DFT results

Q: What does r²SCAN give for RuPdGe2 (P21) (remark: doubtful: it includes the strain energy of another functional's geometry)?
A: The formation energy is -0.3 eV atom⁻¹.

Task: estimate the PET-OMat-S (machine-learned potential) result for HfZr3N4 (P-3m1) (P-3m1 order with 12% unlike pairs).
Answer: formation energy -1.8 eV atom⁻¹

Task: estimate the PBEsol result for Ba2TiNbO6 (P4/mmm).
Answer: formation energy -3.1 eV atom⁻¹

Q: What does SevenNet-0 (machine-learned potential) give for In2GaAl3N6 (Cm)?
A: The formation energy is -0.7 eV atom⁻¹.

Task: estimate the r²SCAN result for HgV2S4 (Fd-3m) (remark: doubtful: it includes the strain energy of another functional's geometry).
Answer: formation energy -0.9 eV atom⁻¹

Q: What does PBE give for SbMoN (P4/nmm)?
A: The formation energy is 0.3 eV atom⁻¹.

Q: What does SevenNet-0 (machine-learned potential) give for CoIrRu2CuAl5 (Pm)?
A: The formation energy is -0.7 eV atom⁻¹.

Q: What does PBE give for Sr2MgWO6 (Fm-3m)?
A: The formation energy is -2.8 eV atom⁻¹.